First-principles data

| Formula | Case | Functional | Remark | Result |
|---|---|---|---|---|
| hydroxylated (101) face of α-cristobalite (SiO<sub>2</sub>) bearing 4.9 Q³ silanols per nm² | etch step (*O)3Si(OCH3) + HF(g) + H2O(g) → (*O)2SiF(OCH3) + *OH + H2O(g) (HF breaking the Si-O back bond, with H2O as the proton's relay), 1.63 nm² surface cell | RPBE//r²SCAN+rVV10 | not checked against measurements; the product is barely a minimum | relative energy of the adsorbed product state (separated reactants = 0) 0.71 eV |
| I atom transfer from adsorbed SiFI3 to the Si-terminated TaSi2(10-12) surface, leaving SiFI2* | - | r²SCAN+rVV10//rev-vdW-DF2 | not checked against measurements; the surface itself rearranges | reaction energy at infinite separation of the adsorbed species -1.65 eV |
| reaction Ru(CH3C(CH)CHC(CH2)CH3)(EtCp)* → Ru(EtCp)* + CH3C(CH)CHC(CH2)CH3* on Ru(10-15) | - | RPBE//rev-vdW-DF2 | this method puts whole depositions too far uphill | reaction energy at infinite separation of the adsorbed species -0.36 eV |
| the reaction SiH2I2* → SiHI2* + H* on Si-terminated tetragonal WSi2(112) | - | optB88-vdW//rev-vdW-DF2 | not checked against measurements | reaction energy at infinite separation of the adsorbed species -1.31 eV |
| Hf<sub>2</sub>Si<sub>2</sub>O<sub>5</sub>N<sub>2</sub> glass | reaction Si-N + H2O → Si-OH + H-N of one molecule with one Si-N bond, at one 1.69 Å bond picked as typical, with the attacked Si bonded to 3 O and 1 N, and the leaving N to 2 Si and 1 Hf at angles of 121° and 139° to the bond | r²SCAN+rVV10 | this method missed its lab check on reaction energies; a learned potential made the glass; other bonds change too; the search is unsure in glasses with a metal; the attacked bond doesn't fully break | reaction energy relative to the gas-phase molecule and the pristine glass (negative = exothermic) 0.27 eV |
| the reaction SiF3I* → SiF2I* + F* on Ru/Si-terminated CsCl-type RuSi(110) | - | RPBE//rev-vdW-DF2 | not checked against measurements | reaction energy at infinite separation of the adsorbed species -0.62 eV |
| CH<sub>3</sub>NC* dissociation to CH<sub>2</sub>NC* + H* on Si-terminated RhSi(011), a MnP-type structure indexed with b < a < c | - | optB88-vdW//rev-vdW-DF2 | not checked against measurements | reaction energy at infinite separation of the adsorbed species 0.10 eV |
| reaction Mo((CH3)3CN)2(N(CH3)2)(NH3)* → Mo((CH3)3CN)2(NH3)* + N(CH3)2* on Mo/N-terminated β-Mo2N(001) | - | r²SCAN+rVV10//rev-vdW-DF2 | this method puts whole depositions too far uphill; the program warned about an electronic state | reaction energy at infinite separation of the adsorbed species 0.05 eV |
| reaction between Al(CH<sub>3</sub>)<sub>2</sub>Cl and Ni(tmeda)Cl<sub>2</sub> giving Al(CH<sub>3</sub>)<sub>2</sub>Cl<sub>2</sub> and Ni(tmeda)Cl on the Al/Ni-terminated (110) facet of NiAl (all species adsorbed) | tmeda: tetramethylethylenediamine | optB88-vdW//rev-vdW-DF2 | this method puts whole depositions too far uphill | reaction energy at infinite separation of the adsorbed species -0.93 eV |
| reaction Al(CH3CH(CH2)CH3)2(Cp)* → Al(CH3CH(CH2)CH3)(Cp)* + CH3CH(CH2)CH3* on Al-terminated θ-CuAl2(001) | - | optB88-vdW//rev-vdW-DF2 | this method puts whole depositions too far uphill; a bond is so stretched that an adsorbate may be little more than its pieces | reaction energy at infinite separation of the adsorbed species -0.26 eV |
| pristine W(110) | reaction Ru(tmm)(CO)3 → C7H5O3Ru* + H* (by C-H scission; Ru(tmm)(CO)3 = tricarbonyl(trimethylenemethane)ruthenium) at a full inhibitor layer of pyridine (bound by pyridine → C5H4N* + ½ H2; 4.7 per nm²), less one molecule per cell,, 1.48 nm² supercell | rev-vdW-DF2//r²SCAN+rVV10 | not checked against measurements; the inhibitors move aside, over an unknown barrier | ΔE, separated reactants → adsorbed products -0.71 eV |
| surface reaction chain-C6(ads) → CCCCC(ads) + C(ads) on the Si-terminated (10-12) surface of NbSi<sub>2</sub> | chain-C6: a chain of bare carbon atoms | optB88-vdW//rev-vdW-DF2 | not checked against measurements | reaction energy at infinite separation of the adsorbed species 0.72 eV |